Crystal & Space group & Case & Method & Remark & Computed band gap Eg [eV] \\
\hline
(1 0 0)-oriented Ru2NbTa surface & #10 & d_slab = 9.0 Å & PBEsol & - & 0.00 \\
ReMoS3Se & #31 & free-standing 2D crystal, 1-layer slab & PBE+D3(BJ) & - & 0.00 \\
(11-20)-oriented TaSi2C2Sn surface & #156 & d_slab = 6.2 Å & PBE & doubtful: the gap is so narrow that the bands may be crossed or inverted & 0.02 \\
CdPO3 & #146 & - & PBEsol+D3(BJ) & - & 1.36 \\